First-principles data

Na3Mg2P5O16 (space group P2/c) / DFT (r2SCAN) / me*[010] 0.55 m_e / effective mass of electrons at an angle of 24° to [101] 0.57 m_e / effective mass of electrons at an angle of 35° to [10−1] 0.58 m_e
La2Ru3IrGe4 (space group P-4m2, #115) / DFT (r2SCAN) / dNN(Ru–Ge) 2.43 Å / dNN(Ir–Ge) 2.46 Å / dNN(La–Ru) 3.31 Å